First-principles data

| compound | symmetry | system | functional | computed band gap [eV] |
|---|---|---|---|---|
| Rb2ZrCl2Br4 | C2/m | - | HISS | 4.55 |
| Y<sub>2</sub>Co<sub>4</sub>AlGa<sub>3</sub> | Amm2 | on the lattice of Y2Rh4AlGa3 | HSEsol | 0.00 |
| HfRu<sub>2</sub>TiO<sub>8</sub> | Cmm2 | on the lattice of HfZr2TiO8 | PBEsol | 0.00 |
| InSnO<sub>2</sub> | R-3m | - | PBEsol | 0.00 |
| Ba<sub>3</sub>AlO | Pm-3m | - | TM | 0.00 |
| MgHgO<sub>2</sub> | R-3m | - | HSE06 | 3.20 |
| CaPd2Sn | P4/mmm | - | HSE06 | 0.00 |
| HfSn<sub>2</sub>GeO<sub>8</sub> | Cmm2 | - | HSE06 | 3.67 |